Computed values

We ran DFT (r2SCAN) on AgAl₇ [No. 12] and found that its density of states within about 0.2 eV of the Fermi level is 0.356 states/eV per atom.

When Al4CN2O [I-42m] is calculated with DFT-PBEsol (remark: without LO-TO splitting), the top optical phonon is 818 cm⁻¹.

We ran SevenNet-l3i5 (machine-learned potential) on BaSr₂TiSn₂O₉ [No. 156] and found that its volume is 14 Å³ per atom.

We ran DFT-PBEsol on ZrTaW8 [P-1] and found that its energy of formation is 0.0 eV per atom.

We ran DFT (r2SCAN) on HfSn2O6 [Cm] and found that its volume is 13 Å³ per atom.

When chalcopyrite MgSiP₂ (-1% uniaxial strain along [110]) is calculated with DD-r2SCANH, the calculated smallest direct gap is 2.280 eV. Experiment gives unstrained MgSiP2 (chalcopyrite, I-42d) a band gap of 2.03 eV.

We ran TM on Mg₃RhAl₃Si₂ [No. 189] and found that its density of states within about 0.2 eV of the Fermi level is 0.379 states/eV per atom.

When Zn₄SnSiO₈ [No. 216] is calculated with rigid-ion Morse (force field), the bulk modulus is 154 GPa.

When SrCuAgSiSSe₃ [No. 1] is calculated with DFT-PBEsol, the volume is 22 Å³ per atom.

We ran r2SCAN+D3(BJ) on normal spinel MgAl₂O₄ and found that its energy of formation is -3.3 eV per atom. In the lab, it shows a formation enthalpy of -553.1 kcal/mol (spinel, 298.15 K, equilibrium).

When Cu2ZnSiSTe3 [Cm] is calculated with hybrid DFT (HSE06), the energy of formation is -0.4 eV per atom.

We ran DFT-PBEsol on LiScNiSn [F-43m] and found that its energy of formation is -0.7 eV per atom.

We ran DFT (LDA) on Sn₅GeSi₃C₃ [No. 8] and found that its volume is 19 Å³ per atom.

We ran HSEsol on K₂SbBr₅ [No. 5] and found that its calculated smallest direct gap is 2.490 eV.

We ran SevenNet-l3i5 (machine-learned potential) on CsRb₃S₂ [No. 115] and found that its volume is 42 Å³ per atom.

We ran r2SCAN+D3(BJ)-ATM on YTiHfIr₂ [No. 119] and found that its energy of formation is -0.9 eV per atom.

When Mg₂ZnO₃ [No. 129] (+3% uniaxial strain along [100]) is calculated with DFT-PBEsol, the calculated smallest direct gap is 3.018 eV.

When Y2ScInN4 [P4/mmm] (-1% biaxial strain in the (001) plane) is calculated with PET-MAD-S 1.6 (machine-learned potential), the volume is 13 Å³ per atom.

We ran PET-OMAD-S (machine-learned potential) on Ta2Pd [P4/nmm] (+0.75% shear strain between [001] and [100]) and found that its energy relative to the unstrained cell is 0.254 meV/atom and its shear stress is 0.625 GPa.

When Cu₂GaAlSe₃S [No. 1] is calculated with hybrid DFT (HSE06), the mean distance from S to its 4 nearest neighbours is 2.306 Å.

We ran hybrid DFT (HSE06) on BaCd2AgSi [I4mm] and found that its volume is 25 Å³ per atom.

We ran rev-vdW-DF2 on Al₄BP₅ [No. 160] (on the lattice of Al4BAs5) and found that its calculated smallest direct gap is 0.780 eV.

When Ta₃Ti₃N₄ [No. 99] (on the lattice of Ta3W3N4) is calculated with r2SCAN+SOC, the density of states within about 0.2 eV of the Fermi level is 0.447 states/eV per atom.

When InGa₃PSb₃ [No. 25] is calculated with DFT (r2SCAN), the volume is 28 Å³ per atom.